Relaxed structures from a DFT study of these cases:
- N on O's site with added H near the interface of amorphous Al2O3 on amorphous InGaZn4O7
- N on O's site near the interface of amorphous Al2O3 on amorphous InGaZn4O7

They can include metastable forms and reference structures, such as a clean host or a free molecule. Learned potentials proposed many of the starting structures, and made any amorphous part.

A periodic cell (Al52Ga11HIn11NO154Zn44, charge +5, net moment 1 μB), relaxed in r2SCAN:
274
Lattice="11 0 0 0 11 0 0 0 25.5228" pbc="T T T"
Zn 0.563 1.369 0.011
O 5.607 4.003 0.038
O 8.475 7.644 0.22
Al 10.685 4.651 0.329
Zn 5.108 8.558 0.311
Ga 6.678 0.494 0.419
In 7.35 5.699 0.417
Zn 2.27 7.046 0.475
O 7.024 9.722 0.608
O 3.295 8.901 0.744
Zn 8.636 2.432 1.246
O 3.075 5.551 1.412
O 6.009 7.115 1.396
O 3.98 1.894 1.591
O 10.399 1.657 1.689
O 7.754 4.076 1.899
In 5.674 3.197 2.046
O 6.815 1.392 2.064
In 7.729 8.398 2.109
O 10.791 4.591 2.154
O 1.355 7.555 2.234
Zn 4.553 6.311 2.437
Zn 1.489 5.628 2.627
Zn 2.861 9.046 2.648
Zn 10.621 10.98 2.553
Ga 2.949 0.961 2.814
O 9.522 9.39 2.885
O 1.55 10.67 2.885
Zn 0.348 2.796 3.037
Zn 10.967 8.22 3.234
O 8.244 6.744 3.336
Zn 5.958 0.281 3.379
O 4.889 4.599 3.394
O 4.109 10.599 3.388
In 8.968 4.724 3.548
O 2.121 2.379 3.703
O 4.017 7.724 3.684
O 7.006 9.619 3.723
O 4.994 1.854 4.514
O 2.026 5.407 4.526
O 10.315 0.211 4.635
O 10.297 3.346 4.644
Zn 5.487 8.593 4.561
Ga 8.683 10.19 4.6
In 3.401 3.664 4.759
O 7.475 4.17 4.897
Zn 5.94 5.359 4.934
O 1.038 8.451 4.873
Zn 1.124 10.45 4.876
Zn 2.697 7.268 5.044
Ga 8.217 7.15 5.161
Zn 4.218 0.216 5.354
O 9.845 6.217 5.352
O 7.807 0.63 5.523
In 0.387 4.801 5.748
O 6.435 7.091 5.65
Zn 9.68 1.693 5.788
In 6.539 2.566 5.751
O 8.918 8.756 5.824
O 2.462 0.094 6.127
O 5.243 9.755 6.093
O 4.865 4.203 6.168
In 10.802 7.963 6.48
O 1.817 3.466 6.583
O 3.409 7.744 6.813
Zn 6.76 10.69 6.929
Zn 1.637 1.54 7.027
H 8.523 3.753 6.953
O 8.622 2.806 7.16
O 5.856 1.452 7.383
O 0.603 6.184 7.406
Zn 5.421 8.142 7.362
Zn 2.784 9.544 7.412
O 10.796 1.283 7.499
O 0.844 9.19 7.732
Zn 4.868 5.127 7.827
O 8.613 5.423 8.112
Zn 2.35 6.804 8.124
O 6.728 4.229 8.303
Ga 2.029 3.84 8.425
O 6.615 9.481 8.442
Zn 4.297 1.203 8.54
Zn 10.035 2.635 8.631
Zn 0.059 10.676 8.588
O 2.596 2.114 8.824
Zn 6.963 2.321 8.751
O 3.176 5.144 8.806
O 5.451 6.726 8.766
Zn 10.384 5.785 8.923
O 3.805 10.347 8.899
N 7.769 4.875 8.966
O 0.329 3.984 9.296
O 9.443 10.323 9.646
In 8.036 8.822 9.759
O 2.482 7.706 9.855
O 5.702 1.431 10.031
O 8.576 2.266 10.007
Zn 5.548 10.31 10.123
O 1.097 0.065 10.236
Zn 6.463 5.828 10.244
Zn 4.364 7.31 10.235
O 10.494 7.09 10.295
In 2.741 9.759 10.696
Ga 8.558 0.558 10.8
In 2.11 1.775 10.937
O 7.535 7.255 10.86
Ga 1.139 7.3 11.052
O 7.242 10.347 11.22
Ga 8.3 3.612 11.336
Zn 0.379 4.445 11.338
O 4.643 8.932 11.253
Ga 5.319 2.511 11.442
O 3.645 3.223 11.387
O 6.509 4.029 11.352
Zn 10.751 10.103 11.436
O 9.523 4.905 11.677
O 3.466 0.422 11.807
O 4.958 6.174 11.914
Zn 9.142 6.989 11.863
O 1.194 8.887 11.963
O 9.751 0.586 12.143
O 0.713 2.742 12.128
Zn 3.441 4.975 12.059
O 1.63 5.802 12.057
O 9.463 8.814 12.574
O 8.38 2.632 12.927
Zn 6.448 5.455 12.986
Zn 4.809 7.962 12.972
Zn 7.773 9.654 13.031
O 5.61 1.668 13.137
Ga 10.194 2.076 13.18
Al 4.097 0.553 13.425
O 8.072 6.302 13.639
Zn 0.051 8.7 13.676
Zn 9.669 5.294 13.807
O 3.014 7.558 13.802
Al 1.92 6.157 14.028
Zn 1.605 2.695 14.131
O 2.784 4.507 14.052
O 0.137 6.763 14.116
O 6.425 8.4 14.061
Ga 7.061 2.409 14.197
O 0.267 1.231 14.337
O 3.207 1.679 14.341
Zn 4.351 3.227 14.268
O 10.5 3.719 14.344
O 4.27 9.992 14.298
O 6.187 4.109 14.366
O 7.23 10.762 14.551
O 1.296 9.665 14.807
Al 2.899 8.92 14.92
Al 7.621 7.399 15.017
Al 5.836 9.84 15.246
Al 0.401 0.028 15.538
O 7.834 1.941 15.782
O 1.673 5.988 15.842
O 9.17 7.822 15.825
O 9.735 10.436 15.897
Al 8.166 0.227 15.972
O 4.304 5.745 15.959
Al 0.045 6.81 15.976
Al 10.767 3.808 16.089
Al 2.896 4.558 16.136
Al 5.886 4.838 16.119
O 1.518 3.293 16.175
O 4.63 3.304 16.22
O 6.787 6.438 16.188
O 5.367 0.194 16.526
O 10.066 5.43 16.495
O 3.23 8.401 16.557
O 6.542 8.961 16.638
O 0.894 0.593 17.04
O 7.396 4.204 16.997
O 0.372 8.24 17.035
Al 9.775 9.023 16.978
Al 4.871 1.811 17.144
O 9.868 2.901 17.228
Al 3.602 6.565 17.431
Al 1.639 2.042 17.498
Al 7.974 2.571 17.553
Al 8.592 5.371 17.55
O 7.78 0.089 17.715
Al 6.481 7.504 17.773
Al 1.956 8.685 17.805
O 3.297 1.564 17.903
O 3.027 4.83 17.885
Al 6.137 10.298 17.958
O 6.202 2.362 18.22
O 5.117 6.525 18.387
O 7.848 6.649 18.525
O 2.49 7.259 18.618
O 9.493 9.479 18.658
O 2.247 10.083 18.797
O 1.115 3.004 18.877
O 5.945 8.845 18.993
O 8.807 1.957 19.113
Al 10.232 3.105 19.093
O 9.228 4.619 19.086
Al 8.976 0.194 19.244
Al 3.352 0.385 19.223
O 5.116 0.172 19.284
Al 2.523 4.247 19.445
Al 5.775 3.139 19.731
O 3.959 3.162 20.029
Al 10.026 8.552 20.048
O 6.508 4.728 20.063
O 1.157 5.348 20.052
Al 8.23 5.663 20.137
Al 5.234 5.956 20.059
O 0.751 8.455 20.104
O 10.699 0.286 20.233
Al 2.037 7.019 20.312
Al 1.215 10.188 20.372
O 9.357 7.049 20.459
Al 5.023 8.696 20.513
O 7.771 10.812 20.538
O 3.595 5.634 20.594
Al 6.121 0.38 20.826
O 2.466 0.488 20.761
O 10.56 3.054 20.938
O 3.308 8.398 20.956
O 5.877 2.089 21.146
O 5.88 7.225 21.123
Al 0.604 4.39 21.388
O 5.307 10.019 21.623
Al 10.762 1.447 21.651
O 9.574 9.221 21.66
Al 4.174 2.656 21.781
O 2.227 3.761 21.994
O 8.449 5.565 22.003
O 1.844 6.701 22.119
Al 9.069 7.309 22.186
Al 8.392 10.471 22.219
O 0.985 10.11 22.316
Al 3.312 5.388 22.445
O 9.266 1.099 22.512
Al 2.361 0.347 22.556
O 4.7 4.11 22.714
Al 2.985 8.116 22.732
O 3.952 1.184 22.776
O 6.853 0.327 22.976
O 1.061 1.641 22.968
O 10.865 4.825 22.961
Al 5.982 7.275 22.979
O 7.664 7.958 22.978
O 4.23 6.877 23.106
O 7.606 3.388 23.313
Al 9.038 4.564 23.278
O 10.458 7.531 23.335
Al 10.633 9.393 23.292
Al 5.076 10.596 23.341
Al 7.916 1.67 23.482
O 3.272 9.874 23.473
Al 1.65 3.33 23.735
Al 0.907 6.384 23.662
Al 6.066 4.216 23.794
O 8.961 9.932 23.92
O 2.304 5.133 24.034
O 6.521 5.884 24.014
O 5.793 8.887 24.068
O 1.987 7.876 24.256
Al 7.675 8.88 24.539
O 3.049 2.797 24.697
O 5.082 0.434 25.031
O 0.312 9.587 25.035
Al 2.153 9.592 24.999
O 0.44 3.246 25.118
O 9.092 4.77 25.066
O 8.02 1.501 25.218
Al 3.641 1.377 25.435
Zn 3.591 4.467 25.445
O 2.197 0.351 25.501
O 0.382 6.212 25.459
Zn 10.386 7.9 25.495

A periodic cell (Al52Ga11HIn11NO154Zn44, charge +5, net moment 1 μB), relaxed in r2SCAN:
274
Lattice="11 0 0 0 11 0 0 0 25.5228" pbc="T T T"
O 2.193 0.306 0.021
Al 3.631 1.34 0.02
Zn 0.562 1.329 0.113
O 5.599 3.974 0.146
Zn 3.606 4.361 0.055
Zn 2.389 6.84 0.17
Al 10.659 4.604 0.333
O 8.54 7.651 0.28
Zn 10.551 7.904 0.422
Zn 5.088 8.636 0.363
Ga 6.665 0.495 0.492
In 7.364 5.725 0.489
O 6.999 9.714 0.588
O 3.206 8.776 0.738
Zn 8.639 2.358 1.333
O 3.007 5.59 1.433
O 6.018 7.165 1.427
O 3.993 1.904 1.676
O 10.444 1.616 1.785
O 7.773 4.074 2.007
O 6.911 1.409 2.096
O 0.825 7.612 2.135
In 7.725 8.467 2.128
O 10.79 4.538 2.158
In 5.726 3.194 2.252
Zn 4.462 6.506 2.383
Zn 1.368 5.747 2.546
Zn 2.373 8.859 2.527
Zn 10.731 10.928 2.662
O 9.548 9.438 2.893
Ga 3.096 0.95 2.988
O 1.71 10.674 2.969
Zn 0.378 2.766 3.126
O 4.873 4.835 3.32
O 8.533 6.859 3.272
In 9.024 4.751 3.566
Zn 10.529 7.804 3.553
O 3.802 7.923 3.589
O 6.987 9.645 3.689
Zn 6.385 0.613 3.799
O 2.188 2.39 3.823
O 4.438 10.984 3.795
O 2 5.46 4.436
Zn 5.229 9.027 4.386
O 5.494 2.447 4.46
In 3.461 3.831 4.643
Ga 8.736 10.099 4.56
O 10.379 0.195 4.737
O 10.254 3.334 4.702
Zn 5.729 5.723 4.823
O 0.991 8.468 4.907
Zn 2.643 7.308 5.047
Zn 1.197 10.429 4.951
O 7.579 4.97 5.142
O 10.082 6.287 5.157
Ga 8.154 6.983 5.159
O 7.77 0.511 5.389
O 6.351 7.394 5.463
Zn 4.447 0.708 5.625
In 0.443 4.802 5.739
O 8.967 8.643 5.707
Zn 9.516 1.634 5.835
O 4.718 4.588 6.126
O 2.555 0.187 6.156
In 6.576 3.291 6.161
O 5.116 9.82 6.199
In 10.782 7.92 6.52
O 1.866 3.557 6.668
O 3.397 7.734 6.78
Zn 1.627 1.623 6.917
Zn 6.731 10.783 6.883
O 5.544 1.511 7.133
O 8.351 2.58 7.223
Zn 5.597 8.099 7.19
Zn 3.313 9.646 7.219
O 0.729 6.194 7.435
O 10.82 1.393 7.497
N 8.76 7.069 7.818
O 0.761 9.23 7.839
Zn 4.68 5.049 7.975
O 8.79 5.856 8.149
Zn 2.568 6.804 8.193
O 6.338 4.061 8.346
O 6.731 9.536 8.384
Zn 9.851 2.728 8.508
Ga 1.944 3.818 8.514
Zn 4.26 1.258 8.581
O 5.474 6.743 8.595
H 1.116 8.712 8.603
Zn 0.13 10.898 8.65
Zn 6.992 2.271 8.713
O 2.562 2.135 8.928
O 3.883 10.372 8.943
Zn 10.686 5.825 9.036
O 3.079 5.104 9.155
O 0.238 3.965 9.329
Zn 6.981 5.529 9.329
In 8.22 8.71 9.55
O 2.163 7.859 9.735
O 9.562 10.275 9.661
O 5.759 1.385 9.973
Zn 5.641 10.273 10.035
O 8.625 2.215 10.072
O 1.161 0.005 10.298
O 10.403 7.123 10.368
Zn 5.357 7.334 10.401
O 7.46 7.007 10.505
In 2.832 9.66 10.681
Ga 8.601 0.465 10.772
In 2.156 1.718 11.018
Ga 1.078 7.316 11.116
O 7.319 10.194 11.14
O 6.567 3.953 11.312
Zn 3.447 5.096 11.255
O 4.731 8.895 11.266
Ga 5.377 2.467 11.399
Ga 8.325 3.488 11.432
Zn 0.362 4.379 11.432
O 3.699 3.197 11.531
Zn 10.806 10.06 11.476
O 9.497 4.856 11.674
O 3.511 0.338 11.801
Zn 8.941 6.924 11.824
O 1.667 5.763 12.001
O 4.895 6.166 11.955
O 1.215 8.86 12.076
O 9.717 0.467 12.204
O 0.691 2.655 12.164
O 9.4 8.683 12.609
Zn 6.389 5.325 12.825
O 8.381 2.533 13.004
Zn 4.729 7.895 13.013
Zn 7.764 9.653 13.018
O 5.627 1.581 13.095
Ga 10.178 1.974 13.217
Al 4.112 0.501 13.421
O 7.995 6.217 13.582
Zn 10.988 8.594 13.711
Zn 9.645 5.271 13.805
O 3.003 7.505 13.875
Al 1.971 6.064 14.011
O 6.381 8.375 14.049
Zn 4.279 3.259 14.069
Ga 7.005 2.316 14.209
Zn 1.584 2.624 14.165
O 2.69 4.416 14.198
O 0.172 6.647 14.166
O 3.209 1.644 14.297
O 6.15 4.037 14.326
O 4.219 9.948 14.331
O 0.232 1.186 14.422
O 10.454 3.675 14.354
O 7.186 10.727 14.556
Al 7.546 7.327 14.948
O 1.227 9.588 14.86
Al 2.846 8.887 14.961
Al 5.796 9.796 15.25
Al 0.335 10.945 15.59
O 7.793 1.89 15.804
O 9.043 7.736 15.821
O 1.771 5.994 15.924
O 9.666 10.351 15.911
Al 8.112 0.173 15.994
Al 0.132 6.712 16.021
Al 10.717 3.718 16.091
Al 2.851 4.43 16.109
Al 5.883 4.711 16.077
O 4.311 5.651 16.061
O 6.598 6.41 16.11
O 1.451 3.213 16.228
O 4.562 3.248 16.153
O 5.328 0.164 16.536
O 10.113 5.371 16.539
O 3.165 8.358 16.605
O 6.463 8.931 16.659
O 7.413 4.192 16.957
Al 9.674 8.918 16.978
O 0.816 0.521 17.098
Al 4.81 1.778 17.117
O 0.294 8.175 17.05
O 9.813 2.868 17.266
Al 3.477 6.55 17.422
Al 1.582 1.967 17.543
Al 7.933 2.52 17.558
Al 8.644 5.295 17.585
O 7.726 0.067 17.736
Al 6.388 7.477 17.772
O 3.253 1.511 17.916
O 2.994 4.756 17.878
Al 1.866 8.647 17.853
Al 6.088 10.273 17.986
O 6.142 2.378 18.184
O 5.005 6.534 18.412
O 7.792 6.593 18.424
O 2.364 7.181 18.626
O 9.437 9.442 18.651
O 2.208 10.038 18.829
O 1.09 2.959 18.91
O 5.918 8.815 19.021
O 8.749 1.926 19.137
Al 10.19 3.057 19.141
O 9.195 4.585 19.139
O 5.091 0.156 19.316
Al 8.932 0.159 19.264
Al 3.323 0.341 19.258
Al 2.506 4.194 19.504
Al 5.737 3.104 19.728
O 6.452 4.712 20.037
O 3.929 3.109 20.061
O 1.111 5.281 20.067
Al 5.171 5.939 20.073
O 0.684 8.41 20.116
Al 9.954 8.534 20.06
Al 8.15 5.614 20.163
O 10.657 0.248 20.252
Al 1.969 6.962 20.333
O 9.193 7.057 20.421
Al 1.164 10.142 20.418
Al 4.995 8.659 20.54
O 3.546 5.571 20.606
O 7.739 10.781 20.559
O 2.426 0.436 20.787
Al 6.1 0.351 20.888
O 3.263 8.345 20.947
O 10.543 2.999 20.961
O 5.878 2.077 21.148
O 5.834 7.18 21.155
Al 0.569 4.341 21.431
O 5.267 9.98 21.649
Al 10.744 1.396 21.694
O 9.517 9.186 21.666
Al 4.203 2.624 21.823
O 2.193 3.749 22.048
O 8.409 5.531 22.007
O 1.803 6.628 22.127
Al 9.002 7.295 22.181
Al 8.379 10.457 22.244
O 0.936 10.07 22.351
O 9.231 1.089 22.532
Al 3.273 5.348 22.495
Al 2.343 0.315 22.583
Al 2.936 8.093 22.72
O 3.948 1.147 22.777
O 4.684 4.082 22.766
O 6.816 0.319 22.973
O 1.059 1.607 22.984
O 10.805 4.791 22.979
Al 5.937 7.254 23.039
O 7.621 7.915 23.026
O 4.177 6.859 23.131
Al 8.974 4.551 23.316
O 10.402 7.482 23.28
O 7.553 3.369 23.355
Al 10.597 9.307 23.372
Al 5.058 10.559 23.382
Al 7.887 1.651 23.521
O 3.243 9.848 23.487
Al 0.782 6.359 23.639
Al 1.65 3.278 23.787
Al 6.027 4.192 23.897
O 8.94 9.915 23.927
O 2.301 5.114 24.1
O 6.477 5.867 24.088
O 5.751 8.866 24.093
O 1.892 7.882 24.189
Al 7.702 8.838 24.584
O 3.046 2.744 24.753
Al 2.111 9.561 25.006
O 5.061 0.403 25.088
O 0.418 3.191 25.136
O 9.049 4.732 25.104
O 0.284 9.554 25.095
O 8.016 1.48 25.25
O 0.358 6.154 25.434

A periodic cell (Al52Ga11HIn11NO154Zn44, charge +6), relaxed in r2SCAN:
274
Lattice="11 0 0 0 11 0 0 0 25.5228" pbc="T T T"
O 2.203 0.35 -0.002
O 5.618 4.01 0.029
O 8.472 7.635 0.224
Al 10.685 4.651 0.333
Zn 5.102 8.547 0.298
Ga 6.687 0.489 0.407
In 7.343 5.693 0.409
Zn 2.281 7.033 0.469
O 7.028 9.719 0.614
O 3.296 8.895 0.746
Zn 8.643 2.45 1.225
O 3.088 5.541 1.419
O 6.001 7.109 1.385
O 3.977 1.895 1.581
O 10.39 1.65 1.677
O 7.749 4.067 1.919
In 5.667 3.193 2.017
O 6.801 1.384 2.064
In 7.715 8.38 2.106
O 10.783 4.593 2.163
O 1.383 7.542 2.244
Zn 4.562 6.304 2.441
Zn 10.591 10.969 2.523
Zn 1.493 5.613 2.615
Zn 2.866 9.029 2.644
Ga 2.908 0.959 2.765
O 9.511 9.367 2.891
O 1.522 10.659 2.867
Zn 0.329 2.787 3.025
Zn 10.995 8.243 3.203
Zn 5.914 0.235 3.3
O 4.922 4.59 3.403
O 8.148 6.717 3.355
O 4.075 10.603 3.369
In 8.959 4.726 3.556
O 2.104 2.371 3.688
O 4.034 7.719 3.696
O 6.991 9.614 3.726
O 4.938 1.867 4.518
O 2.042 5.4 4.519
O 10.297 0.198 4.63
O 10.286 3.333 4.648
Zn 5.487 8.592 4.584
Ga 8.665 10.187 4.591
In 3.408 3.65 4.733
Zn 1.12 10.465 4.849
Zn 5.958 5.356 4.939
O 1.059 8.46 4.862
O 7.512 4.176 4.995
Zn 2.706 7.259 5.043
Ga 8.204 7.151 5.163
Zn 4.183 0.215 5.316
O 9.837 6.211 5.311
O 7.794 0.626 5.536
In 6.532 2.515 5.683
In 0.393 4.799 5.715
O 6.428 7.094 5.696
Zn 9.693 1.664 5.8
O 8.903 8.757 5.826
O 2.443 0.091 6.125
O 5.21 9.779 6.103
O 4.85 4.232 6.183
In 10.795 7.988 6.439
O 1.803 3.466 6.583
H 8.535 3.695 6.696
O 3.441 7.701 6.83
Zn 6.734 10.701 6.943
Zn 1.634 1.542 7.033
O 8.653 2.839 7.15
O 5.887 1.517 7.401
O 0.576 6.205 7.361
Zn 5.457 8.132 7.362
Zn 2.836 9.552 7.384
O 10.795 1.255 7.517
Zn 4.642 5.309 7.686
O 0.888 9.134 7.744
O 8.63 5.691 8.098
Zn 2.242 6.916 8.143
Ga 2.01 3.853 8.419
O 6.95 4.418 8.37
O 6.611 9.456 8.435
Zn 4.305 1.23 8.543
Zn 10.055 2.629 8.632
Zn 0.082 10.631 8.587
O 2.598 2.137 8.824
Zn 6.985 2.344 8.76
N 8.067 4.84 8.81
O 3.072 5.221 8.81
O 5.426 6.672 8.781
O 3.816 10.369 8.897
Zn 10.519 5.846 8.963
O 0.307 4.006 9.29
O 9.442 10.291 9.625
In 8.032 8.785 9.761
O 2.46 7.746 9.887
O 5.722 1.442 10.022
O 8.579 2.264 9.998
Zn 5.547 10.311 10.112
O 1.097 0.074 10.236
Zn 4.326 7.337 10.212
Zn 6.29 5.772 10.327
O 10.524 7.11 10.344
O 7.631 7.058 10.656
In 2.741 9.783 10.702
Ga 8.56 0.533 10.767
In 2.117 1.787 10.938
Ga 1.154 7.325 11.128
O 4.648 8.926 11.248
O 7.245 10.311 11.196
O 6.539 4.018 11.291
Ga 5.321 2.5 11.446
O 3.663 3.241 11.354
Ga 8.329 3.589 11.372
Zn 0.388 4.452 11.368
Zn 10.754 10.106 11.446
O 9.535 4.893 11.704
O 3.496 0.439 11.787
O 4.969 6.163 11.935
Zn 9.116 6.967 11.871
O 1.204 8.925 12.006
O 9.732 0.582 12.128
O 0.708 2.734 12.12
Zn 3.442 4.961 12.105
O 1.642 5.803 12.077
O 9.442 8.803 12.555
O 8.376 2.615 12.947
Zn 6.448 5.463 13.043
Zn 4.8 7.979 12.985
Zn 7.783 9.683 13.044
O 5.617 1.661 13.129
Ga 10.194 2.062 13.184
Al 4.102 0.55 13.42
O 8.079 6.317 13.638
Zn 0.015 8.701 13.699
Zn 9.673 5.295 13.842
O 3.016 7.555 13.805
Al 1.923 6.155 14.048
Zn 1.596 2.686 14.15
O 2.782 4.5 14.055
O 0.139 6.763 14.121
O 6.431 8.413 14.05
Ga 7.056 2.383 14.217
O 0.275 1.203 14.318
O 3.205 1.68 14.32
Zn 4.349 3.222 14.291
O 10.504 3.703 14.35
O 4.266 9.989 14.293
O 6.185 4.091 14.37
O 7.223 10.783 14.552
O 1.283 9.651 14.82
Al 2.89 8.919 14.928
Al 7.619 7.417 15.028
Al 5.833 9.846 15.251
Al 0.396 0.022 15.545
O 7.838 1.939 15.8
O 9.178 7.824 15.82
O 1.669 5.98 15.851
O 9.728 10.431 15.896
Al 8.162 0.225 15.989
O 4.297 5.735 15.96
Al 0.045 6.81 15.986
Al 10.768 3.802 16.099
Al 5.882 4.834 16.137
O 1.519 3.285 16.181
O 4.634 3.296 16.233
Al 2.892 4.551 16.154
O 6.773 6.438 16.173
O 5.367 0.19 16.53
O 10.061 5.425 16.485
O 3.229 8.398 16.56
O 6.563 8.959 16.627
O 0.884 0.597 17.042
O 7.396 4.206 17.003
O 0.371 8.235 17.047
Al 9.776 9.021 16.987
Al 4.875 1.805 17.164
O 9.866 2.903 17.239
Al 3.603 6.561 17.438
Al 1.637 2.037 17.512
Al 7.974 2.572 17.569
Al 8.601 5.361 17.56
O 7.777 0.086 17.727
Al 6.482 7.498 17.77
Al 1.957 8.684 17.815
O 3.295 1.558 17.91
O 3.026 4.827 17.895
Al 6.138 10.294 17.964
O 6.205 2.363 18.233
O 5.125 6.507 18.381
O 7.853 6.648 18.516
O 2.498 7.258 18.625
O 9.493 9.481 18.663
O 2.246 10.086 18.8
O 1.115 3.003 18.886
O 5.929 8.836 18.981
O 8.808 1.956 19.124
Al 10.233 3.102 19.107
O 9.232 4.619 19.095
Al 3.353 0.383 19.232
O 5.119 0.172 19.285
Al 8.978 0.194 19.255
Al 2.524 4.246 19.457
Al 5.776 3.139 19.745
O 3.96 3.159 20.036
O 6.512 4.729 20.072
O 1.155 5.347 20.058
Al 8.23 5.663 20.142
Al 5.235 5.954 20.06
O 0.752 8.454 20.104
Al 10.027 8.553 20.052
O 10.701 0.286 20.239
Al 2.035 7.019 20.316
Al 1.216 10.186 20.378
O 9.349 7.054 20.459
Al 5.017 8.696 20.511
O 7.77 10.805 20.544
O 3.595 5.633 20.597
Al 6.122 0.379 20.83
O 2.467 0.489 20.769
O 10.56 3.052 20.95
O 3.303 8.399 20.959
O 5.878 7.228 21.119
O 5.873 2.086 21.158
Al 0.603 4.39 21.394
O 5.302 10.02 21.623
Al 10.762 1.443 21.659
O 9.58 9.22 21.666
Al 4.166 2.654 21.789
O 2.225 3.759 22
O 8.458 5.565 22.008
O 1.843 6.701 22.124
Al 9.07 7.31 22.188
Al 8.39 10.463 22.226
O 0.987 10.108 22.32
Al 3.313 5.391 22.447
O 9.265 1.091 22.516
Al 2.361 0.344 22.561
O 4.697 4.111 22.715
Al 2.982 8.118 22.735
O 3.948 1.185 22.792
O 6.853 0.321 22.981
O 1.056 1.635 22.988
O 10.871 4.821 22.973
Al 5.982 7.279 22.974
O 7.664 7.964 22.974
O 4.23 6.881 23.11
O 7.61 3.388 23.307
Al 9.043 4.56 23.281
O 10.457 7.53 23.343
Al 10.633 9.394 23.295
Al 5.077 10.593 23.342
Al 7.913 1.67 23.475
O 3.272 9.874 23.48
Al 1.647 3.337 23.741
Al 0.907 6.385 23.666
Al 6.072 4.22 23.778
O 8.963 9.929 23.928
O 2.306 5.139 24.04
O 6.525 5.886 24.005
O 5.795 8.888 24.069
O 1.983 7.877 24.262
Al 7.674 8.877 24.541
O 3.05 2.803 24.697
O 5.086 0.43 25.034
O 0.312 9.594 25.042
Al 2.154 9.591 25.005
O 0.443 3.247 25.13
O 9.087 4.755 25.076
O 8.019 1.508 25.214
Al 3.644 1.377 25.417
Zn 3.598 4.471 25.435
Zn 0.555 1.357 25.498
O 0.381 6.213 25.47
Zn 10.381 7.899 25.486
